Simulation summary

DFT-r2SCAN run on (10-1) CaAsO3 surface (P-1), As-terminated, with O beneath, from the bulk band edges finished: electron affinity χ = 1.55 eV
r²SCAN+U run on Ni0.5Mg1.5GeO4 (Fd-3m), chemically disordered alloy finished: ΔE_f = -2.39 eV atom⁻¹
r²SCAN+rVV10 with HSE06 band edges run on AlCuBr4 (P-42c), O_Br finished: ZPL of the conduction-band-to-defect transition (initial charge state 0) = 2.35 eV, relaxation energy E_rel (electron capture, initial charge 0) = 0.39 eV, mean energy of the phonons coupled to electron capture by a center of charge 0 = 43 meV, classical electron capture barrier for charge state 0 = 2.49 eV, free-to-bound emission peak (radiative electron capture, initial q = 0) = 1.97 eV, PL FWHM (300 K, electron capture, initial charge 0) = 0.37 eV
DFT-r2SCAN run on (101) K2PO3F surface (Pnma), terminated by 2 O, with K beneath finished: occupied surface-state energy relative to the VBM = 0.65 eV, E_CBM − E_SS (lowest unoccupied surface state) = 0.60 eV, azimuthally averaged tensile surface stress = 0.1 N/m
DFT-r2SCAN run on Ba2YC2O6F3 (Pbcn), V_O^0, Wyckoff 8d, x = 0.2, y = 0.12, z = 0.86, oxygen-rich growth finished: energy of formation = 4.81 eV
DFT-r2SCAN run on IrP3O9 (P-1), (001) surface, ending in half a plane of Ir over O, from the bulk band edges finished: electron affinity χ = 3.77 eV
DFT-HSE06 run on (001) RbH2I3O9 surface (P1), terminated by HO (out of HO2), with O beneath, from the bulk band edges finished: electron affinity χ = 3.19 eV
DFT-HSE06 run on SrGeTeO6 (P312), Te_i finished: (+4/+3) defect level above the top of the valence band = 2.00 eV, (+4/+3) defect level below the bottom of the conduction band = 3.13 eV, (+3/+2) defect level above the top of the valence band = 2.09 eV, (+3/+2) defect level below the bottom of the conduction band = 3.04 eV, (+2/+1) defect level above the top of the valence band = 3.17 eV, (+2/+1) defect level below the bottom of the conduction band = 1.96 eV